Crystal & System & Theory & Remark & Gain of s electrons in the atom's sphere (relative to the same atom without the defect) \\
\hline
amorphous In-Ga-Zn-O (In:Ga:Zn = 2:1:1) & In atom (with a share of the trapped electrons; neighbours O at 2.11, 2.13 and 2.31 Å; nearest metal In at 2.95 Å; 3.27 Å from the defect) at interstitial H (charge -1; as a hydroxyl; nearest metals In at 2.4 Å, In at 2.6 Å, Zn at 2.6 Å, In at 2.6 Å and In at 3.3 Å) & r2SCAN & a learned potential made the glass; it may ionize in a larger cell; metals trap two of the electrons, and in HSE06 such forms are almost never as stable as charge +1 & 0.21 \\
amorphous In-Ga-Zn-O (In:Ga:Zn = 2:3:1) & Ga atom (with a share of the trapped electrons; neighbours O at 1.90, 1.93 and 1.98 Å; nearest metal Ga at 2.40 Å; 2.52 Å from the defect) at interstitial H (charge -1; as a hydroxyl; nearest metals Zn at 2.5 Å, Ga at 2.5 Å, Ga at 2.6 Å, Ga at 2.8 Å and Ga at 3.2 Å) & r2SCAN & a learned potential made the glass; metals trap two of the electrons, and in HSE06 such forms are almost never as stable as charge +1 & 0.09 \\
InGaZnO$_4$ (amorphous, quench rate = 3 K/ps) & In atom (with a share of the trapped electrons; neighbours O at 2.13, 2.15, 2.18 and 2.53 Å; nearest metal In at 2.82 Å; 3.31 Å from the defect) at interstitial H (charge -1; as a hydroxyl; nearest metals In at 2.3 Å, Ga at 2.5 Å, In at 2.5 Å, Ga at 2.8 Å and Zn at 3.0 Å) & r2SCAN & a learned potential made the glass; metals trap two of the electrons, and in HSE06 such forms are almost never as stable as charge +1 & 0.12 \\
amorphous In-Ga-Zn-O (In:Ga:Zn = 1:4:1) & Ga atom (with a share of the trapped electrons; neighbours O at 1.89, 1.97 and 1.99 Å; nearest metal Zn at 2.37 Å; 2.51 Å from the defect) at interstitial H (charge -1; as a hydroxyl; nearest metals Ga at 2.4 Å, Ga at 2.4 Å, Ga at 2.4 Å, Ga at 2.5 Å and Ga at 2.8 Å) & r2SCAN & a learned potential made the glass; it may ionize in a larger cell; metals trap two of the electrons, and in HSE06 such forms are almost never as stable as charge +1 & 0.16 \\
indium gallium oxide (amorphous, 1 In per 1 Ga) & Ga atom (with a share of the trapped electrons; neighbours O at 1.86, 1.90 and 1.99 Å; nearest metal In at 2.55 Å; 1.61 Å from the defect) at an O vacancy (charge 0; the missing O was bonded to 1 In and 2 Ga; nearest metals Ga at 1.6 Å, In at 2.2 Å, Ga at 3.1 Å, Ga at 3.7 Å and In at 3.8 Å) & r2SCAN & a learned potential made the glass & 0.10 \\
amorphous In-Ga-Zn-O (In:Ga:Zn = 4:2:3) & In atom (with a share of the trapped electrons; neighbours O at 2.11, 2.13, 2.21 and 2.25 Å; nearest metal Zn at 2.74 Å; 2.8 Å from the defect) at interstitial H (charge -1; as a hydroxyl; nearest metals Zn at 2.3 Å, Ga at 2.5 Å, Zn at 2.6 Å, In at 2.8 Å and Zn at 2.9 Å) & r2SCAN & a learned potential made the glass; it may ionize in a larger cell; metals trap two of the electrons, and in HSE06 such forms are almost never as stable as charge +1; includes a lasting rearrangement of the glass & 0.07 \\
amorphous In-Ga-Zn-O (In:Ga:Zn = 3:1:1) & In atom (with a share of the trapped electrons; neighbours O at 2.10, 2.13, 2.14 and 2.22 Å; nearest metal In at 3.05 Å; 1.91 Å from the defect) at an O vacancy (charge 0; the missing O was bonded to 3 In; nearest metals In at 1.9 Å, In at 1.9 Å, In at 2.0 Å, Ga at 3.5 Å and In at 3.8 Å) & r2SCAN & a learned potential made the glass & 0.07 \\
indium zinc oxide (amorphous, 5 In per 1 Zn) & In atom (with a share of the trapped electrons; neighbours O at 2.13, 2.23 and 2.39 Å; nearest metal In at 2.99 Å; 3.69 Å from the defect) at interstitial H (charge -1; as a hydroxyl; nearest metals Zn at 2.1 Å, In at 2.5 Å, In at 2.5 Å, In at 2.6 Å and In at 3.2 Å) & r2SCAN & a learned potential made the glass; it may ionize in a larger cell; metals trap two of the electrons, and in HSE06 such forms are almost never as stable as charge +1 & 0.26 \\
indium zinc oxide (amorphous, 1 In per 1 Zn) & In atom (with a share of the trapped electrons; neighbours O at 2.11, 2.26 and 2.28 Å; nearest metal In at 3.06 Å; 1.67 Å from the defect) at an O vacancy (charge 0; the missing O was bonded to 4 In; nearest metals In at 1.7 Å, In at 2.2 Å, In at 2.3 Å, In at 2.6 Å and Zn at 3.1 Å) & r2SCAN & a learned potential made the glass; includes a lasting rearrangement of the glass & 0.20 \\
amorphous In-Ga-Zn-O (In:Ga:Zn = 1:3:2) & Zn atom (with a share of the trapped electrons; neighbours O at 1.96, 2.00 and 2.04 Å; nearest metal Ga at 2.46 Å; 1.52 Å from the defect) at an O vacancy (charge 0; the missing O was bonded to 1 In, 1 Ga and 2 Zn; nearest metals Ga at 1.5 Å, Zn at 1.5 Å, Zn at 2.3 Å, In at 2.7 Å and Ga at 3.4 Å) & r2SCAN & a learned potential made the glass & 0.05 \\
gallium zinc oxide (amorphous, 1 Ga per 2 Zn) & Zn atom (with a share of the trapped electrons; neighbours O at 1.95, 1.98 and 1.98 Å; nearest metal Zn at 2.59 Å; 2.32 Å from the defect) at interstitial H (charge -1; as a hydroxyl; nearest metals Zn at 2.3 Å, Zn at 2.4 Å, Ga at 2.6 Å, Ga at 2.6 Å and Ga at 2.9 Å) & r2SCAN & a learned potential made the glass; metals trap two of the electrons, and in HSE06 such forms are almost never as stable as charge +1 & 0.07 \\
amorphous In-Ga-Zn-O (In:Ga:Zn = 10:1:1) & In atom (with a share of the trapped electrons; neighbours O at 2.08, 2.17, 2.19 and 2.20 Å; nearest metal In at 2.92 Å; 2.45 Å from the defect) at an O vacancy holding one H (charge -1; as H on metal; the missing O was bonded to 4 In; nearest metals In at 2.2 Å, In at 2.4 Å, In at 2.5 Å, In at 2.6 Å and In at 2.6 Å) & r2SCAN & a learned potential made the glass; it may ionize in a larger cell; metals trap two of the electrons, and in HSE06 such forms are almost never as stable as charge +1 & 0.08 \\
indium zinc oxide (amorphous, 1 In per 3 Zn) & Zn atom (with a share of the trapped electrons; neighbours O at 1.97, 1.97 and 2.07 Å; nearest metal Zn at 2.52 Å; 2.16 Å from the defect) at interstitial H (charge -1; as a hydroxyl; nearest metals Zn at 2.2 Å, Zn at 2.4 Å, Zn at 2.4 Å, Zn at 2.4 Å and Zn at 2.4 Å) & r2SCAN & a learned potential made the glass; it may ionize in a larger cell; metals trap two of the electrons, and in HSE06 such forms are almost never as stable as charge +1 & 0.08 \\
indium gallium oxide (amorphous, 3 In per 1 Ga) & In atom (with a share of the trapped electrons; neighbours O at 2.11, 2.15, 2.16, 2.25 and 2.35 Å; nearest metal In at 2.72 Å; 3.14 Å from the defect) at interstitial H (charge -1; as a hydroxyl; nearest metals In at 2.6 Å, In at 2.6 Å, In at 2.6 Å, In at 2.8 Å and In at 3.1 Å) & r2SCAN & a learned potential made the glass; it may ionize in a larger cell; metals trap two of the electrons, and in HSE06 such forms are almost never as stable as charge +1; includes a lasting rearrangement of the glass & 0.05 \\
amorphous In-Ga-Zn oxide (In:Ga:Zn = 1:1:2) & In atom (with a share of the trapped electrons; neighbours O at 2.10, 2.20 and 2.21 Å; nearest metal In at 2.86 Å; 1.7 Å from the defect) at an O vacancy holding one H (charge -1; as H on metal; the missing O was bonded to 1 In, 1 Ga and 2 Zn; nearest metals In at 1.7 Å, In at 2.1 Å, Zn at 2.2 Å, Ga at 2.7 Å and Zn at 3.2 Å) & r2SCAN & a learned potential made the glass; metals trap two of the electrons, and in HSE06 such forms are almost never as stable as charge +1; includes a lasting rearrangement of the glass & 0.13 \\
In$_2$O$_3$ with an amorphous structure & In atom (with a share of the trapped electrons; neighbours O at 2.05, 2.10, 2.24 and 2.38 Å; nearest metal In at 2.89 Å; 2.71 Å from the defect) at interstitial H (charge -1; as a hydroxyl; nearest metals In at 2.7 Å, In at 2.7 Å, In at 2.8 Å, In at 3.0 Å and In at 3.1 Å) & r2SCAN & a learned potential made the glass; it may ionize in a larger cell; metals trap two of the electrons, and in HSE06 such forms are almost never as stable as charge +1 & 0.08 \\
amorphous In-Ga-Zn oxide (In:Ga:Zn = 4:1:1) & In atom (with a share of the trapped electrons; neighbours O at 2.10, 2.17, 2.24 and 2.29 Å; nearest metal In at 2.92 Å; 1.67 Å from the defect) at an O vacancy holding one H (charge -1; as H on metal; the missing O was bonded to 3 In and 1 Ga; nearest metals In at 1.6 Å, In at 1.7 Å, In at 2.5 Å, In at 3.3 Å and In at 3.4 Å) & r2SCAN & a learned potential made the glass; it may ionize in a larger cell; metals trap two of the electrons, and in HSE06 such forms are almost never as stable as charge +1 & 0.10 \\
amorphous In-Ga-Zn-O (In:Ga:Zn = 5:1:3) & In atom (with a share of the trapped electrons; neighbours O at 2.12, 2.23, 2.25, 2.25 and 2.29 Å; nearest metal Zn at 3.07 Å; 2.61 Å from the defect) at interstitial H (charge -1; as a hydroxyl; nearest metals In at 2.5 Å, In at 2.6 Å, In at 2.6 Å, In at 2.7 Å and Zn at 3.4 Å) & r2SCAN & a learned potential made the glass; it may ionize in a larger cell; metals trap two of the electrons, and in HSE06 such forms are almost never as stable as charge +1; includes a lasting rearrangement of the glass & 0.07 \\
amorphous In-Ga-Zn oxide (In:Ga:Zn = 3:1:2) & In atom (with a share of the trapped electrons; neighbours O at 2.17, 2.19 and 2.24 Å; nearest metal Zn at 3.09 Å; 2.58 Å from the defect) at interstitial H (charge -1; as a hydroxyl; nearest metals Ga at 2.4 Å, In at 2.6 Å, In at 2.7 Å, Zn at 3.3 Å and In at 3.6 Å) & r2SCAN & a learned potential made the glass; it may ionize in a larger cell; metals trap two of the electrons, and in HSE06 such forms are almost never as stable as charge +1 & 0.27 \\
amorphous In-Ga-Zn oxide (In:Ga:Zn = 1:2:1) & Ga atom (with a share of the trapped electrons; neighbours O at 1.86, 1.87 and 1.91 Å; nearest metal Zn at 2.70 Å; 1.61 Å from the defect) at an O vacancy (charge 0; the missing O was bonded to 2 Ga and 1 Zn; nearest metals Zn at 1.6 Å, Ga at 1.6 Å, Ga at 1.6 Å, Ga at 3.1 Å and Ga at 3.3 Å) & r2SCAN & a learned potential made the glass & 0.06 \\
amorphous In-Ga-Zn-O (In:Ga:Zn = 5:1:6) & Zn atom (with a share of the trapped electrons; neighbours O at 1.94, 1.96 and 2.03 Å; nearest metal In at 2.64 Å; 2.23 Å from the defect) at an O vacancy (charge 0; the missing O was bonded to 2 In and 2 Zn; nearest metals In at 1.4 Å, Zn at 2.2 Å, Zn at 2.6 Å, Zn at 2.6 Å and In at 2.7 Å) & r2SCAN & a learned potential made the glass & 0.06 \\
indium zinc oxide (amorphous, 1 In per 5 Zn) & In atom (with a share of the trapped electrons; neighbours O at 2.09, 2.19 and 2.22 Å; nearest metal Zn at 2.75 Å; 2.31 Å from the defect) at interstitial H (charge -1; as a hydroxyl; nearest metals In at 2.3 Å, Zn at 2.4 Å, Zn at 2.5 Å, Zn at 2.5 Å and Zn at 2.6 Å) & r2SCAN & a learned potential made the glass; metals trap two of the electrons, and in HSE06 such forms are almost never as stable as charge +1 & 0.15 \\
indium gallium oxide (amorphous, 1 In per 5 Ga) & In atom (with a share of the trapped electrons; neighbours O at 2.12, 2.17, 2.17 and 2.21 Å; nearest metal In at 2.84 Å; 3.59 Å from the defect) at interstitial H (charge -1; as a hydroxyl; nearest metals Ga at 2.6 Å, Ga at 2.6 Å, In at 2.8 Å, Ga at 3.1 Å and Ga at 3.1 Å) & r2SCAN & a learned potential made the glass; metals trap two of the electrons, and in HSE06 such forms are almost never as stable as charge +1 & 0.09 \\
gallium zinc oxide (amorphous, 1 Ga per 5 Zn) & Ga atom (with a share of the trapped electrons; neighbours O at 1.84, 1.89 and 1.96 Å; nearest metal Zn at 2.35 Å; 3.86 Å from the defect) at interstitial H (charge -1; as a hydroxyl; nearest metals Zn at 2.4 Å, Zn at 2.4 Å, Zn at 2.4 Å, Ga at 2.9 Å and Zn at 2.9 Å) & r2SCAN & a learned potential made the glass; metals trap two of the electrons, and in HSE06 such forms are almost never as stable as charge +1 & 0.10 \\